Formula, Symmetry, Theory, Result
monoclinic La₄Mn₅Si₄O₂₂, No. 12, r2SCAN+U, mean Bader atomic volume of lanthanum 17.9 Å3; mean Bader atomic volume of manganese 7.8 Å3; mean Bader atomic volume of silicon 2.8 Å3; mean Bader atomic volume of oxygen 13.5 Å3
orthorhombic KCdRhF₆, No. 74, DFT (r2SCAN), mean Bader atomic volume of potassium 24.7 Å3; mean Bader atomic volume of cadmium 14.5 Å3; mean Bader atomic volume of rhodium 12.2 Å3; mean Bader atomic volume of fluorine 15.9 Å3
Hf4GeAs3, P-3m1, DFT (r2SCAN), mean Bader atomic volume of hafnium 14.3 Å3; mean Bader atomic volume of germanium 24.9 Å3; mean Bader atomic volume of arsenic 25.6 Å3
tetragonal Mg₄In₂Bi, No. 122, DFT (r2SCAN), mean Bader atomic volume of magnesium 8.9 Å3; mean Bader atomic volume of indium 45.2 Å3; mean Bader atomic volume of bismuth 49.5 Å3